We ran r2SCAN+U on TiOF₂ (Amm2, No. 38) (element: K) and found that its avg. E_bind of interstitial K is 2.78 eV per atom, its average K insertion potential vs. K metal is 2.78 V, its volume expansion upon K insertion is 2.9 %, its moles of K atoms taken up per mole of host formula units is 0.33 and its decomposition energy after filling with potassium (negative if stable) is 45 meV per atom.

We ran r2SCAN+rVV10 on Cs₂HgFe(CN)₆ (Fm3̄m, No. 225) and found that its total magnetic moment per atom is 0.00 μB/atom.

When CoNi₂Be₅ (P4/mmm, No. 123) is calculated with PBE, the volume per atom is 8.6 A^3/atom.

We ran HSE06 on TlCdI₃ (Cmcm, No. 63) and found that its calculated minimum direct energy gap is 2.98 eV.

When NiCoTa₂Te₂ (R3m, No. 160) is calculated with r2SCAN+rVV10 (remark: the magnetic order is undecided), the total magnetic moment per atom is 0.17 μB/atom.

When Th₂AsN₂ (P3̄m1, No. 164) is calculated with r2SCAN+rVV10, the ρ is 9.16 g/cm3, the E_compound − E_competing phases is 46 meV per atom, the atomization energy per atom is 6.83 eV per atom and the DOS(EF) is 0.54 per eV per atom.

When MgB₂N₂ (R3̄m, No. 166) is calculated with HSE06, the E_f is -0.63 eV per atom.

When Ba₂CaCl₆ (P2₁/c, No. 14) is calculated with HSE06, the calculated VBM–CBM gap is 6.60 eV.

We ran r²SCAN on Ac₂BeSiO₆ (Fm3̄m, No. 225) and found that its calculated minimum direct energy gap is 4.95 eV.

We ran PBE on Sc₃Ru₃BP₂ (P6̄2m, No. 189) and found that its total magnetic moment per atom is 0.00 μB/atom.

When PtIn2I8 (C2/m) is calculated with r2SCAN+rVV10 (remark: the crystal is unstable), the reaction energy for release of solid iodine is 0.06 eV per I atom.

When Cs₂FeCl₄ (Pnma, No. 62) is calculated with r2SCAN+rVV10, the rigidity modulus is 8 GPa and the elastic modulus (E) is 20 GPa.